Formula, Symmetry, Method, Remark, Result
Mg2Si5N8, Cc, DFT-r2SCAN, signs depend on the cell's orientation, Pockels coefficient (r23) 0.04 pm/V; Pockels coefficient (r31) -0.02 pm/V; Pockels coefficient (r42) 0.01 pm/V
ordered AlAs0.5P0.5, P-4m2, DFT-r2SCAN, signs depend on the cell's orientation, Pockels coefficient (r13) -0.92 pm/V; Pockels coefficient (r51) -0.92 pm/V
Ag2Al2TeS3, C2, DFT-r2SCAN, signs depend on the cell's orientation, Pockels coefficient (r61) -0.32 pm/V
ordered Ga0.25Al0.75N, Pmn21, DFT-r2SCAN, signs depend on the cell's orientation, Pockels coefficient (r42) -0.35 pm/V; Pockels coefficient (r51) -0.34 pm/V